First-principles data

Calculations on the (010) facet of SrCuBiS₃ (P2₁/m, monoclinic) (slab thickness = 5.9 Å) with HSE yield an electron affinity χ of 3.4 eV.
With HSEsol, we obtain for a sheet of Sn2SSe3 (R-3m) (2 layers) (remark: doubtful: this k-mesh is coarse for a metal) an electron affinity χ of 5.4 eV.
Calculations on an ultrathin sheet of AlSe (aluminum monoselenide) with HSE06@PBE yield an electron affinity χ of 2.9 eV.
Calculations on the (100) facet of Zn₃STe₂ (Imm2, orthorhombic) (slab thickness = 12.4 Å) with r²SCAN yield an electron affinity χ of 3.3 eV.
With r²SCAN, we obtain for the (101) facet of AuGaSe₂ (P4₂/m, tetragonal) (slab thickness = 4.4 Å) an electron affinity χ of 3.5 eV.
Calculations on a sheet of VPt3S2Se6 with HSE yield an electron affinity χ of 4.9 eV.
With mBEEF, we obtain for the (110) facet of In₂Te (C2/m, monoclinic) (slab thickness = 8.2 Å) an electron affinity χ of 4.4 eV.
With rVV10, we obtain for an ultrathin sheet of GeBi₂S₄ (R3̄m, rhombohedral) (number of layers: 1) an electron affinity χ of 5.3 eV.